Calculated properties

| Crystal | Space group | System | Functional | Remark | Result |
|---|---|---|---|---|---|
| IrNi<sub>2</sub>Sc<sub>4</sub>Zn | R-3m | -1.5% uniaxial strain along [1-100] | DFT (r2SCAN) | - | volume per atom 16.6 Å³ per atom |
| SSe<sub>9</sub>Sn<sub>4</sub>Ti | P3m1 | - | hybrid DFT (HSE06) | - | calculated minimum direct band gap 1.030 eV; directionally averaged hole effective mass (harmonic mean) 0.694 m₀ |
| Hg6TeS3Se2 | - | sheet | HSE06@PBE | - | calculated E<sub>g</sub> 0.94 eV |
| AlPd<sub>5</sub> | P4/mmm | - | hybrid DFT (HSE06) | doubtful: it includes the strain energy of another functional's geometry | E<sub>f</sub> -0.49 eV/atom |
| AgSb2S4 | R-3m | - | r2SCAN+D3(BJ) | - | volume per atom 21.9 Å³ per atom |
| C<sub>2</sub>N<sub>4</sub>O<sub>4</sub>Se<sub>3</sub> | C2/c | on the lattice of C2N4O4S3 | rVV10 | - | directionally averaged hole effective mass (harmonic mean) 1.712 m₀ |
| HfN<sub>2</sub>SiZr<sub>4</sub> | P-6m2 | on the lattice of Ti4HfSiN2 | HSE12s | - | DOS within ~0.2 eV of E<sub>F</sub> 0.379 states/eV per atom |
| Ba<sub>2</sub>CdIn<sub>7</sub> | P-4m2 | - | PET-OMAD-S (machine-learned potential) | - | E<sub>f</sub> -0.39 eV/atom |
| Pt5NiCu4 | P4/mmm | - | PET-OMat-S (machine-learned potential) | - | min. optical phonon freq. at Γ (imag. as negative) 38.76 cm-1 |
| Al<sub>4</sub>CuNi<sub>2</sub>Pt | P4mm | - | MACE-MPA-0 (machine-learned potential) | - | C<sub>44</sub> 90.52 GPa; Poisson's ratio (Voigt–Reuss–Hill average) 0.367; longitudinal sound velocity v<sub>l</sub> (polycrystalline) 5.478 km s⁻¹; polycrystalline transverse sound velocity 2.513 km s⁻¹; Θ<sub>D</sub> (elastic) 359.8 K |
| Ti4PbSiN2 | P2/m | - | TM | - | DOS within ~0.2 eV of E<sub>F</sub> 0.544 states/eV per atom |
| mercury tetraborate (HgB<sub>4</sub>O<sub>7</sub>) | Cmcm | - | DFT-PBEsol | - | E<sub>f</sub> -2.11 eV/atom |
| CsCl-type YSb | Pm-3m | - | hybrid DFT (HSE06) | doubtful | Fermi-surface average of v<sub>F</sub> 4.579 10⁵ m/s |
| BC<sub>2</sub>Hf<sub>6</sub> | P-31m | P-31m order with 33% unlike pairs | DFT-PBEsol | - | DOS within ~0.4 eV of E<sub>F</sub> 0.754 states/eV per atom; total energy minus that of the P-31m configuration in which 67% of pairs are unlike 15.21 meV/atom |
| Mg3Hg3Se5Te | P3m1 | - | hybrid DFT (HSE06) | - | calculated E<sub>g</sub> 0.24 eV |
| Cu<sub>3</sub>LaP<sub>2</sub> | P-3m1 | - | DFT-PBEsol | - | E<sub>f</sub> -0.64 eV/atom |
| Al<sub>2</sub>Mn<sub>7</sub>O<sub>6</sub> | C2/m | - | DFT-PBEsol | - | E<sub>f</sub> -1.07 eV/atom |
| MgO<sub>4</sub>Sn<sub>2</sub>Zn | Pmm2 | - | hybrid DFT (HSE06) | - | calculated minimum direct band gap 0.537 eV |
| AcBiK<sub>2</sub>S<sub>4</sub> | P2/m | on the lattice of K2AcBiSe4 | DFT (r2SCAN) | - | electron effective mass m* 0.39 m₀ |
| CdPbSSe | R-3m | - | PET-MAD-S 1.6 (machine-learned potential) | - | E<sub>f</sub> -0.68 eV/atom |
| AlAs<sub>2</sub>B<sub>7</sub>P<sub>6</sub> | P3m1 | - | MACE-MPA-0 (machine-learned potential) | - | E<sub>f</sub> -0.24 eV/atom |
| Mg<sub>4</sub>O<sub>8</sub>SnTi | P-1 | -1% biaxial strain in the (001) plane | DFT-PBEsol | - | strain-induced change in total energy 2.174 meV/atom; average in-plane stress (tensile positive) -2.632 GPa |
| Au<sub>3</sub>CeLi<sub>2</sub> | P4/mmm | - | PBEsol+U | - | volume per atom 17.1 Å³ per atom |
| Al<sub>2</sub>AsBP<sub>2</sub> | P3m1 | - | WC | - | directionally averaged hole effective mass (harmonic mean) 0.316 m₀ |